Calculated properties

| compound | case | functional | remark | X-ray absorption cross-section σ at O K-edge peak 1 of 4 [Mb] | O K-edge XAS peak cross-section (peak 2 of 4) [Mb] | O K-edge XANES intensity at the top of peak 3 of 4 (as a cross section) [Mb] | absolute height of the 4th of 4 oxygen K-edge XAS peaks [Mb] |
|---|---|---|---|---|---|---|---|
| low-density a-InGaZnO4 model with ρ = 5.24 g·cm⁻³ | O atom (neighbours Zn at 1.88 Å (which has 3 O), Zn at 2.00 Å (4 O), Zn at 2.03 Å (4 O), Zn at 2.06 Å (5 O)), no defects, quench #5, broadening = 1 eV, energy calibrated to expt. ZnO peak | r²SCAN with half a core hole | not checked against measurements; a learned potential made the glass | 0.92 | 0.91 | 1.02 | 0.55 |